Computed values

CsCl-type TiRu (110) surface, 10.9 Å film
functional: DFT (PBE)
surface energy: 2.55 J/m2

1T-titanium(IV) selenide in P-3m1, #164, Nb(Ti), under -3.6% of biaxial strain in the (0001) plane, 1 in 9
functional: optB88-vdW
density of electronic states g(E) within roughly 0.4 eV on either side of the Fermi level: 0.381 states/eV per atom

ordered Mg0.25Cd0.25Zn0.5S in P3m1, #156, neutral V(Zn) (site 1 of 2), 32-atom cell, from the pure elements
functional: PET-OMat-S+D3(BJ) (machine-learned potential)
formation energy: 4.03 eV

WTiSiGe in Pmm2, #25, neutral Ge(W), 32-atom cell, from the pure elements
functional: WC
remark: doubtful: it includes the strain energy of another functional's geometry
formation energy: 0.84 eV

Ba2S3 in I41md, (110) surface, 8.3 Å film
functional: DFT-LDA
remark: doubtful: it includes the strain energy of another functional's geometry
surface energy: 0.48 J/m2

fluorite-type cobalt disilicide, neutral V(Si), 24-atom cell, Si-rich
functional: DFT-LDA
formation energy: 2.78 eV

NbSi3C4 in P3m1, #156, substitutional vanadium impurity at the Nb site, 1 in 4
functional: r2SCAN meta-GGA
density of electronic states g(E) within roughly 0.4 eV on either side of the Fermi level: 0.194 states/eV per atom
spin polarisation in the vicinity of the Fermi level: -10.78 %
total spin magnetic moment of the cell: 2.08 μB
maximum spin magnetic moment on a single atom: 0.715 μB

K2PtSi2 (11-20) surface in P-3m1, #164, 8.6 Å film
functional: HSE06 hybrid DFT
remark: doubtful: the cells may differ in a second way, such as a distortion that only some of them made, so their differences needn't come from the stated change
computed direct band gap: 0.227 eV

ordered Ga0.8Al0.2P in R3m, #160
functional: DFT (PBEsol)
speed of sound (shear waves, polycrystal): 3.691 km/s
Debye temperature Θ_D from the average sound velocity: 448.1 K

TiSnSe4 in P2/m, #10, Bi(Sn), 1 in 4
functional: PBE+D3(BJ)
cell parameter a: 5.780 Å
cell length b: 3.680 Å
c lattice constant: 6.636 Å
mean distance between the dopant and its 6 nearest neighbours: 2.856 Å
volumetric strain based on volume per atom: 1.253 %

SrMgSeTe (11-20) surface in R3m, #160, 6.5 Å film
functional: DFT (PBE)
average nearest-neighbour interatomic distance: 2.748 Å
slab thickness d between the centres of the outermost atoms: 4.935 Å
shortest interatomic distance: 2.542 Å

ordered ZrSTe0.25Se0.75, atomically thin sheet
functional: revPBE
electron affinity: 5.00 eV

fcc nickel (111) surface, 6.1 Å film
functional: DFT (PBE)
average nearest-neighbour interatomic distance: 2.462 Å
slab thickness d between the centres of the outermost atoms: 4.000 Å
shortest interatomic distance: 2.462 Å

SnGeSb4Te2Se6, sheet
functional: DFT (PBEsol)
average nearest-neighbour interatomic distance: 2.825 Å
thickness d from the bottommost to the topmost atom: 10.56 Å
cell parameter a: 4.068 Å
cell length b: 7.066 Å
mean bond length at the Te site for 3-fold coordination: 2.948 Å
mean bond length at the Se site for 3-fold coordination: 2.833 Å

Si5C3Ge2 in C2, neutral C vacancy (site 1 of 2), 30-atom cell, from the pure elements
functional: DFT-LDA
remark: doubtful: it includes the strain energy of another functional's geometry
formation energy: 2.40 eV

Hf2Ge in I4/mcm, #140, neutral V(Hf), 24-atom cell, Hf-rich
functional: r2SCAN meta-GGA
remark: doubtful: it includes the strain energy of another functional's geometry
formation energy: 4.29 eV